formula	space group	system	method	calculated band gap [eV]
MoPt	-	(100) film, about 9 Å thick ({0001} on the underlying hexagonal axes), with Ti for the outermost Mo	DFT-PBE	0.00
SnGeSTe	R3m	(11-20) surface, 6.2 Å film	DFT-HSE06	0.67